Computed values

## SrCrCuAs2 (space group I-4m2)
r2SCAN results
unscreened free-electron (Drude) plasma energy: 2.97 eV
lowest unscreened intraband plasma energy over electric-field directions: 2.50 eV
first (lowest) plasmon energy: 14.79 eV
percentage of solar radiation absorbed by an opaque slab: 63 %
luminous transmittance of a 10 nm thick film: 46 %
hyperbolic bandwidth: 0.00 eV

## La5Zn4Ge (space group P4/mmm)
r2SCAN results
unscreened free-electron (Drude) plasma energy: 2.82 eV
lowest unscreened intraband plasma energy over electric-field directions: 2.00 eV
first (lowest) plasmon energy: 11.95 eV
Q_LSP (−ε′/ε″) at 633 nm: 0.15
percentage of solar radiation absorbed by an opaque slab: 39 %
luminous transmittance of a 10 nm thick film: 21 %

## Sc2TiPt3 (space group Immm)
r2SCAN results
unscreened free-electron (Drude) plasma energy: 3.80 eV
lowest unscreened intraband plasma energy over electric-field directions: 1.87 eV
first (lowest) plasmon energy: 12.17 eV
percentage of solar radiation absorbed by an opaque slab: 45 %
luminous transmittance of a 10 nm thick film: 24 %
hyperbolic bandwidth: 0.00 eV

## Sr2Pt4GeSb3 (space group P-4m2)
r2SCAN results
unscreened free-electron (Drude) plasma energy: 4.47 eV
lowest unscreened intraband plasma energy over electric-field directions: 3.15 eV
first (lowest) plasmon energy: 13.94 eV
Q_LSP (−ε′/ε″) at 633 nm: 0.29
percentage of solar radiation absorbed by an opaque slab: 41 %
luminous transmittance of a 10 nm thick film: 38 %

## La2YCu2Ga2 (space group R-3m)
r2SCAN results
unscreened free-electron (Drude) plasma energy: 3.38 eV
lowest unscreened intraband plasma energy over electric-field directions: 3.19 eV
first (lowest) plasmon energy: 12.11 eV
Q_LSP (−ε′/ε″) at 633 nm: 0.39
percentage of solar radiation absorbed by an opaque slab: 38 %
luminous transmittance of a 10 nm thick film: 24 %

## LuFe2Si2 (space group I4/mmm)
r2SCAN results
unscreened free-electron (Drude) plasma energy: 4.15 eV
lowest unscreened intraband plasma energy over electric-field directions: 3.62 eV
first (lowest) plasmon energy: 17.49 eV
percentage of solar radiation absorbed by an opaque slab: 47 %
luminous transmittance of a 10 nm thick film: 31 %
hyperbolic bandwidth: 0.00 eV

## β-TiCu3
r2SCAN results
unscreened free-electron (Drude) plasma energy: 3.81 eV
lowest unscreened intraband plasma energy over electric-field directions: 3.16 eV
first (lowest) plasmon energy: 6.41 eV
percentage of solar radiation absorbed by an opaque slab: 44 %
luminous transmittance of a 10 nm thick film: 26 %
hyperbolic bandwidth: 0.00 eV

## La2CuZn3 (space group Fmmm)
r2SCAN results
unscreened free-electron (Drude) plasma energy: 3.86 eV
lowest unscreened intraband plasma energy over electric-field directions: 3.74 eV
first (lowest) plasmon energy: 12.15 eV
Q_LSP (−ε′/ε″) at 633 nm: 0.73
percentage of solar radiation absorbed by an opaque slab: 33 %
luminous transmittance of a 10 nm thick film: 32 %